{"compound": "Si at the Σ13 (431)[-111] symmetric tilt grain boundary in bcc Mo", "system": "substituting for Mo, 0.99 solute atoms per nm²", "method": "PBEsol + Landauer transport", "remark": "the same calculation in r2SCAN missed its lab check on pure metals' clean boundaries; may not be converged", "specific resistance added to the clean boundary's [fΩ m²]": 0.076, "specific resistance [fΩ m²]": 0.847, "mean electron reflection probability [%]": 51.0, "Landauer conductance per area [×10¹⁵ S/m²]": 0.6022}